DFT results

compound; symmetry; case; method; remark; result
AgZnAsO4; I-4; holes; HSE06 + SOC; -; "thermoelectric power at 900 K and a carrier density of 1e+18 cm⁻³ 826 μV K⁻¹; thermoelectric power at 900 K and a carrier density of 1e+19 cm⁻³ 628 μV K⁻¹; thermoelectric power at 900 K and a carrier density of 1e+20 cm⁻³ 429 μV K⁻¹; thermoelectric power at 900 K and a carrier density of 1e+21 cm⁻³ 230 μV K⁻¹"
In3BiS6; P2_1/m, #11; negative charge carriers (e⁻); HSE06 + SOC; -; "maximum PF/τ at 300 K 6.7 ×10¹⁰ W/(m K² s); maximum PF/τ at 600 K 9.8 ×10¹⁰ W/(m K² s); maximum PF/τ at 900 K 12 ×10¹⁰ W/(m K² s)"
YAgCr2O8; I-4; holes; HSE06 + SOC; The holes are so heavy that they may hop rather than move in bands, which the calculation assumes; "thermoelectric power at 300 K and a carrier density of 1e+18 cm⁻³ 742 μV K⁻¹; thermoelectric power at 300 K and a carrier density of 1e+19 cm⁻³ 544 μV K⁻¹; thermoelectric power at 300 K and a carrier density of 1e+20 cm⁻³ 346 μV K⁻¹; thermoelectric power at 300 K and a carrier density of 1e+21 cm⁻³ 157 μV K⁻¹"
Nb3LaO9; C2, #5; -; r2SCAN; signs depend on the cell's orientation; "electronic contribution to the electro-optic coefficient r61 0.67 pm/V; electronic contribution to the electro-optic coefficient r22 2.31 pm/V; electronic contribution to the electro-optic coefficient r43 0.93 pm/V; electronic contribution to the electro-optic coefficient r32 0.90 pm/V; electronic contribution to the electro-optic coefficient r12 0.64 pm/V; electronic contribution to the electro-optic coefficient r63 0.10 pm/V"
MnVP4O14; P1, #1; -; r2SCAN+U; without LO-TO splitting; ω_max(Γ) 1252 1/cm
NpRb2O2Br4; C2/m, #12; -; r2SCAN+rVV10; -; "energy above the hull (EAH) 9 meV per atom; cohesive energy 4.16 eV/atom; ρ 4.68 g/cm³; ΔE_f with SOC -2.150 eV/atom"
chalcopyrite ZnSiSb2; -; -; r2SCAN+rVV10; -; "root-mean-square displacement of Zn along one axis at 298 K 0.116 Å; root-mean-square displacement of Si along one axis at 298 K 0.097 Å; root-mean-square displacement of Sb along one axis at 298 K 0.098 Å"
langasite; P3, #143; -; r2SCAN; -; "elastic modulus c11 132 GPa; elastic modulus c12 61.9 GPa; elastic modulus c13 56.5 GPa; elastic modulus c33 222 GPa; elastic modulus c44 49.4 GPa; elastic modulus c14 11.9 GPa"
ScPSe4; P-1; holes; r2SCAN + SOC; The undoped crystal's own electrons and holes change the coefficient by 10 μV/K or more up to 10¹⁸ per cm³ at 900 K, and the second set's often at heavier doping and lower temperature too. Those values hang on the gap, and on giving electrons and holes the same relaxation time. r2SCAN usually makes a gap too narrow. HSE06 gives these bands a gap of 1.72 eV; "thermoelectric power at 900 K and a carrier density of 1e+18 cm⁻³ 638 μV K⁻¹; thermoelectric power at 900 K and a carrier density of 1e+19 cm⁻³ 534 μV K⁻¹; thermoelectric power at 900 K and a carrier density of 1e+20 cm⁻³ 337 μV K⁻¹; thermoelectric power at 900 K and a carrier density of 1e+21 cm⁻³ 148 μV K⁻¹"
Cr4BaS7; P2_1/c, #14; -; r2SCAN; -; "barium phonon band centre 64 1/cm; chromium phonon band centre 225 1/cm; sulfur phonon band centre 255 1/cm"
ordered Ga0.5Al0.5Te; P-6m2, #187; at 600 K; r2SCAN+rVV10; -; "phonon thermal conductivity 5.8 W/mK; k_L (no isotope scattering) 6.0 W/mK; κ_lat (grain size 100 nm) 3.7 W/mK; phonon thermal diffusivity 4.4 mm²/s; heat capacity at constant volume (C_v) 1.32 MJ/(m³ K); heat-capacity-weighted anharmonic linewidth-to-frequency ratio in percent 1.6"
V5Tl3O14; P31m, #157; negative charge carriers (e⁻); HSE06 + SOC; -; "thermoelectric power at 600 K and a carrier density of 1e+18 cm⁻³ -750 μV K⁻¹; thermoelectric power at 600 K and a carrier density of 1e+19 cm⁻³ -552 μV K⁻¹; thermoelectric power at 600 K and a carrier density of 1e+20 cm⁻³ -354 μV K⁻¹; thermoelectric power at 600 K and a carrier density of 1e+21 cm⁻³ -157 μV K⁻¹"